Computed values

## BSe (R-3m), +0.8% (0001) biaxial strain
HSE06+D3(BJ) results
calculated smallest direct gap: 3.819 eV
energy relative to the unstrained cell: 1.688 meV/atom
mean in-plane stress, positive in tension: 2.309 GPa

## TiRu<sub>2</sub> (P-6m2), in the MoRu<sub>2</sub> lattice
r²SCAN results
resistivity times mean free path, ρλ (along c): 11.47 10⁻¹⁶ Ω m²

## MgAg<sub>2</sub>SnS<sub>4</sub> (I-42m)
r²SCAN results
lowest optical phonon at the zone centre (negative if imaginary): 47.14 cm⁻¹

## Pb<sub>4</sub>SSe<sub>2</sub>Te (P4/mmm)
PET-MAD-S 1.6 (machine-learned potential) results
elastic constant C44: 9.47 GPa
Poisson's ratio (Hill average): 0.304
longitudinal speed of sound in a polycrystal: 3.047 km/s
transverse speed of sound in a polycrystal: 1.617 km/s
elastic Debye temperature: 172.4 K